Calculated properties

Hg4Sn2S3Te3 (P3m1) by PET-MAD-S 1.6 (machine-learned potential) (remark: without LO-TO splitting) -> maximum zone-center phonon frequency (no LO-TO splitting) 185 cm^-1